{"formula": "bare bixbyite Y2O3(111)", "case": "reaction Y(acnac)* + Hacnac(g) → Y(acnac)2* + H* (on O) (acnac = 4-iminopent-2-en-2-olate) at a top Y atom (originally bonded to 5 O), 1.94 nm² cell", "xc": "r2SCAN+rVV10", "remark": "not checked against measurements; a state may be metastable", "reaction energy of ligand uptake [eV]": -2.27}
{"formula": "ScF3(100) at its fivefold site", "case": "reaction Sc* + F* + Hacnac(g) → Sc(acnac)* + HF(g) (acnac = 4-iminopent-2-en-2-olate) at a top Sc atom (originally bonded to 5 F), 1.62 nm² cell", "xc": "r2SCAN+rVV10", "remark": "not checked against measurements; includes a rearrangement of the surface", "reaction energy of ligand uptake [eV]": -0.48}
{"formula": "HfF4(100)", "case": "reaction Hf(NH2)* + F* + NH3(g) → Hf(NH2)2* + HF(g) at a top Hf atom (originally bonded to 6 F), 1.52 nm² cell", "xc": "rev-vdW-DF2//r2SCAN+rVV10", "remark": "not checked against measurements", "reaction energy of ligand uptake [eV]": 0.86}
{"formula": "(111) surface of SrF2", "case": "reaction Sr* + F* + HBr(g) → SrBr* + HF(g) at a top Sr atom (originally bonded to 7 F), lateral cell area of 1.29 nm²", "xc": "ωB97M-V//r2SCAN+rVV10", "remark": "not checked against measurements", "reaction energy of ligand uptake [eV]": -0.34}
{"formula": "F-terminated α-Al2O3(0001) (10.2 F/nm²)", "case": "reaction Al(OiPr)* + F* + iPrOH(g) → Al(OiPr)2* + HF(g) at a top Al atom (originally bonded to 3 F and 3 O), rebuilt surface geometry, in-plane cell area 1.37 nm²", "xc": "RPBE//r2SCAN+rVV10", "remark": "not checked against measurements; the surface has many rebuilt forms, and lower ones may exist", "reaction energy of ligand uptake [eV]": 0.38}
{"formula": "bare (100) facet of MgO", "case": "reaction MgCl2* + en(g) → MgCl2(en)* (en = ethylenediamine) at a top Mg atom (originally bonded to 5 O), lateral cell area of 1.41 nm²", "xc": "r2SCAN+rVV10", "remark": "not checked against measurements; a state may be metastable", "reaction energy of ligand uptake [eV]": -1.59}
{"formula": "(110) surface of CuCl", "case": "reaction Cu* + Cl* + CH4(g) → Cu(CH3)* + HCl(g) at a top Cu atom (originally bonded to 3 Cl), lateral cell area of 1.60 nm²", "xc": "HSE06-D3(BJ)//r2SCAN+rVV10", "remark": "not checked against measurements; the whole slab distorted, so it may not be the real surface", "reaction energy of ligand uptake [eV]": 1.86}
{"formula": "(001) surface of SnF4", "case": "reaction Sn* + NMe3(g) → Sn(NMe3)* at a top Sn atom (originally bonded to 6 F), lateral cell area of 1.65 nm²", "xc": "RPBE//r2SCAN+rVV10", "remark": "not checked against measurements", "reaction energy of ligand uptake [eV]": -0.93}
{"formula": "α-PdCl2(110)", "case": "reaction Pd(acac)* + Cl* + Hacac(g) → Pd(acac)2* + HCl(g) at a top Pd atom (originally bonded to 4 Cl), 1.55 nm² cell", "xc": "RPBE//r2SCAN+rVV10", "remark": "not checked against measurements; a state may be metastable", "reaction energy of ligand uptake [eV]": 1.01}
{"formula": "amorphous form of HfF4", "case": "reaction Hf(C2H5)3* + F* + C2H6(g) → Hf(C2H5)4* + HF(g) at a top Hf atom (originally bonded to 6 F), lateral cell area of 1.39 nm²", "xc": "r2SCAN+rVV10", "remark": "not checked against measurements; one site of one small amorphous model", "reaction energy of ligand uptake [eV]": 3.94}
{"formula": "fluorine-terminated m-HfO2(-111) with a F surface density of 18.3 nm⁻²", "case": "reaction Hf* + PEt3(g) → Hf(PEt3)* at a top Hf atom (originally bonded to 6 F; already out on the surface, 6.3 Å from its lattice site), rebuilt surface geometry, in-plane cell area 1.31 nm²", "xc": "rev-vdW-DF2//r2SCAN+rVV10", "remark": "not checked against measurements; the surface has many rebuilt forms, and lower ones may exist; the surface is metastable, as it has a lower form", "reaction energy of ligand uptake [eV]": -1.73}
{"formula": "MgF2(110)", "case": "reaction Mg(C2H5)* + F* + Zn(C2H5)2(g) → Mg(C2H5)2* + ZnF(C2H5)(g) at a top Mg atom (originally bonded to 5 F), 1.58 nm² cell", "xc": "r2SCAN+rVV10", "remark": "not checked against measurements", "reaction energy of ligand uptake [eV]": 2.54}